Computed values

The (001) surface of Sc3Al2N5 in Immm (22.8 Å film) was studied in DFT (PBE), where its ionization energy equals 3.1 eV.

Within DFT (PBEsol), a Fe-on-Cr substitution (FeCr) in a sheet of CrSiTe3 (1/6 substitution) is found to have an ionization energy of 4.9 eV.

Within DFT (PBE), the (1 0 0) surface of o-HfO2 in Pca21, #29 (5.2 Å thick film) is found to have an ionization energy of 7.5 eV.

Within revPBE, an atomically thin sheet of GaIn4AlTe3Se3 (remark: doubtful) is found to have an ionization energy of 5.1 eV.

Within r2SCAN+rVV10, the (0 0 1) surface of reidite (ZrSiO4) (10.5 Å thick film) is found to have an ionization energy of 7.7 eV.

Within optB88-vdW, an atomically thin sheet of α-HfNBr (number of layers: 2) is found to have an ionization energy of 6.5 eV.

A sheet of In2SeS in Cm (1 layer) was studied in PBE+D3(BJ) (remark: doubtful), where its ionization energy equals 6.1 eV.

Within HSE06@PBE, an atomically thin sheet of 1T-HfS2 (number of layers: 2) is found to have an ionization energy of 6.9 eV.